formula, symmetry, system, functional, nearest-neighbor Cu-Si distance (charge state +3) [Å], displacement of Cu from the lattice site in charge state +3 [Å], nearest-neighbor Cu-Si distance (charge state +2) [Å], displacement of Cu from the lattice site in charge state +2 [Å], nearest-neighbor Cu-Si distance (charge state +1) [Å], displacement of Cu from the lattice site in charge state +1 [Å]
4H-SiC, P63mc, "Cu on C's site, on the 2a site with 4 Si neighbours at a mean 1.89 Å", DD-RSH-CAM, 2.28, 0.55, 2.17, 0.30, 2.16, 0.22